When a neutral Al atom on Si's site in Si(001)-(2×1):Cl (2.36 nm² slab cell) is calculated with RPBE//r²SCAN+rVV10 (remark: r2SCAN+rVV10 missed its lab check), the E<sub>seg</sub>, 9th → 1st (outermost) layer (negative if favorable) is -0.75 eV, the segregation energy from the ninth to the second atomic layer, negative if favourable is -0.03 eV, the layer-9-to-layer-3 segregation energy, inter-row position, negative values favour segregation is -0.25 eV, the segregation energy from the ninth to the third atomic layer (under a dimer row), negative if favourable is 0.07 eV, the segregation energy from the ninth to the fourth atomic layer (between the dimer rows), negative if favourable is -0.16 eV and the energy of the atom in the fourth layer under a dimer row relative to the ninth layer is 0.08 eV.

When a neutral Bi atom on Si's site in adsorbate-free Si(001)-(2×1) (2.36 nm² slab cell) is calculated with r²SCAN+rVV10 (remark: this method missed its lab check), the E<sub>seg</sub>, 9th → 1st (outermost) layer (negative if favorable) is -2.27 eV, the segregation energy from the ninth to the second atomic layer, negative if favourable is -0.62 eV, the layer-9-to-layer-3 segregation energy, inter-row position, negative values favour segregation is -0.48 eV, the segregation energy from the ninth to the third atomic layer (under a dimer row), negative if favourable is -0.21 eV, the segregation energy from the ninth to the fourth atomic layer (between the dimer rows), negative if favourable is -0.43 eV and the energy of the atom in the fourth layer under a dimer row relative to the ninth layer is -0.30 eV.

We ran rev-vdW-DF2//r²SCAN+rVV10 on a neutral C atom on Si's site in hydrogen-terminated Si(001)-2×1 surface, in-plane strain −1.5% (positive = tensile) (2.29 nm² slab cell) (remark: r2SCAN+rVV10 missed its lab check) and found that its E<sub>seg</sub>, 9th → 1st (outermost) layer (negative if favorable) is -0.77 eV, its segregation energy from the ninth to the second atomic layer, negative if favourable is -0.49 eV, its layer-9-to-layer-3 segregation energy, inter-row position, negative values favour segregation is 0.34 eV, its segregation energy from the ninth to the third atomic layer (under a dimer row), negative if favourable is -0.54 eV, its segregation energy from the ninth to the fourth atomic layer (between the dimer rows), negative if favourable is 0.23 eV and its energy of the atom in the fourth layer under a dimer row relative to the ninth layer is -0.40 eV.

When a neutral P atom on Si's site in Si(001)-(2×1):Br (2.36 nm² slab cell) is calculated with r²SCAN+rVV10 (remark: this method missed its lab check), the E<sub>seg</sub>, 9th → 1st (outermost) layer (negative if favorable) is 0.53 eV, the segregation energy from the ninth to the second atomic layer, negative if favourable is -0.08 eV, the layer-9-to-layer-3 segregation energy, inter-row position, negative values favour segregation is 0.22 eV, the segregation energy from the ninth to the third atomic layer (under a dimer row), negative if favourable is -0.15 eV, the segregation energy from the ninth to the fourth atomic layer (between the dimer rows), negative if favourable is 0.13 eV and the energy of the atom in the fourth layer under a dimer row relative to the ninth layer is -0.11 eV.

We ran r²SCAN+rVV10 on a neutral Ge atom on Si's site in clean Si(001)-2×1, calculated in a cell of four dimers (1.18 nm² cell) (remark: this method missed its lab check) and found that its segregation energy from the ninth atomic layer to the top atomic layer (negative if favourable) is -0.34 eV, its segregation energy from the ninth atomic layer to the second atomic layer (negative if favourable) is -0.02 eV, its segregation energy from the ninth atomic layer to the third atomic layer (between the dimer rows) (negative if favourable) is -0.04 eV, its segregation energy from the ninth atomic layer to the third atomic layer (under a dimer row) (negative if favourable) is 0.03 eV, its segregation energy from the ninth atomic layer to the fourth atomic layer (between the dimer rows) (negative if favourable) is -0.04 eV and its segregation energy from the ninth atomic layer to the fourth atomic layer (under a dimer row) (negative if favourable) is 0.02 eV.

When a neutral As atom on Si's site in hydrogen-terminated Si(001)-2×1 surface, in-plane strain +1.5% (positive = tensile) (2.44 nm² slab cell) is calculated with RPBE//r²SCAN+rVV10 (remark: r2SCAN+rVV10 missed its lab check), the E<sub>seg</sub>, 9th → 1st (outermost) layer (negative if favorable) is 0.27 eV, the segregation energy from the ninth to the second atomic layer, negative if favourable is -0.05 eV, the layer-9-to-layer-3 segregation energy, inter-row position, negative values favour segregation is 0.04 eV, the segregation energy from the ninth to the third atomic layer (under a dimer row), negative if favourable is -0.08 eV, the segregation energy from the ninth to the fourth atomic layer (between the dimer rows), negative if favourable is 0.08 eV and the energy of the atom in the fourth layer under a dimer row relative to the ninth layer is 0.01 eV.

We ran r²SCAN+rVV10 on a neutral Ga atom on Ge's site in Ge(001)-(2×1):H (1.28 nm² slab cell) (remark: this method missed its lab check) and found that its E<sub>seg</sub>, 9th → 1st (outermost) layer (negative if favorable) is 0.23 eV, its segregation energy from the ninth to the second atomic layer, negative if favourable is 0.15 eV, its layer-9-to-layer-3 segregation energy, inter-row position, negative values favour segregation is -0.10 eV, its segregation energy from the ninth to the third atomic layer (under a dimer row), negative if favourable is 0.29 eV, its segregation energy from the ninth to the fourth atomic layer (between the dimer rows), negative if favourable is -0.02 eV and its energy of the atom in the fourth layer under a dimer row relative to the ninth layer is 0.18 eV.

We ran r²SCAN+rVV10 on a neutral Sb atom on Ge's site in Cl-covered Ge(001)-2×1 (1.28 nm² cell) (remark: this method missed its lab check) and found that its E<sub>seg</sub>, 9th → 1st (outermost) layer (negative if favorable) is -0.30 eV, its segregation energy from the ninth to the second atomic layer, negative if favourable is -0.20 eV, its layer-9-to-layer-3 segregation energy, inter-row position, negative values favour segregation is -0.13 eV, its segregation energy from the ninth to the third atomic layer (under a dimer row), negative if favourable is -0.15 eV, its segregation energy from the ninth to the fourth atomic layer (between the dimer rows), negative if favourable is -0.14 eV and its energy of the atom in the fourth layer under a dimer row relative to the ninth layer is -0.05 eV.

When a neutral As atom on Ge's site in Ge(001)-(2×1):Cl (1.28 nm² slab cell) is calculated with r²SCAN+rVV10 (remark: this method missed its lab check), the E<sub>seg</sub>, 9th → 1st (outermost) layer (negative if favorable) is 0.35 eV, the segregation energy from the ninth to the second atomic layer, negative if favourable is -0.22 eV, the layer-9-to-layer-3 segregation energy, inter-row position, negative values favour segregation is 0.00 eV, the segregation energy from the ninth to the third atomic layer (under a dimer row), negative if favourable is -0.15 eV, the segregation energy from the ninth to the fourth atomic layer (between the dimer rows), negative if favourable is -0.04 eV and the energy of the atom in the fourth layer under a dimer row relative to the ninth layer is -0.09 eV.

We ran rev-vdW-DF2//r²SCAN+rVV10 on a neutral Ga atom on Si's site in Si(001)-(2×1):Cl (2.36 nm² slab cell) (remark: r2SCAN+rVV10 missed its lab check) and found that its E<sub>seg</sub>, 9th → 1st (outermost) layer (negative if favorable) is -0.10 eV, its segregation energy from the ninth to the second atomic layer, negative if favourable is 0.00 eV, its layer-9-to-layer-3 segregation energy, inter-row position, negative values favour segregation is -0.15 eV, its segregation energy from the ninth to the third atomic layer (under a dimer row), negative if favourable is 0.10 eV, its segregation energy from the ninth to the fourth atomic layer (between the dimer rows), negative if favourable is -0.10 eV and its energy of the atom in the fourth layer under a dimer row relative to the ninth layer is 0.09 eV.

When a neutral Sn atom on Ge's site in Ge(001)-(2×1):Cl (1.28 nm² slab cell) is calculated with HSE06-D3(BJ)//r²SCAN+rVV10 (remark: r2SCAN+rVV10 missed its lab check), the E<sub>seg</sub>, 9th → 1st (outermost) layer (negative if favorable) is -0.22 eV, the segregation energy from the ninth to the second atomic layer, negative if favourable is -0.02 eV, the layer-9-to-layer-3 segregation energy, inter-row position, negative values favour segregation is -0.17 eV, the segregation energy from the ninth to the third atomic layer (under a dimer row), negative if favourable is 0.07 eV, the segregation energy from the ninth to the fourth atomic layer (between the dimer rows), negative if favourable is -0.12 eV and the energy of the atom in the fourth layer under a dimer row relative to the ninth layer is 0.10 eV.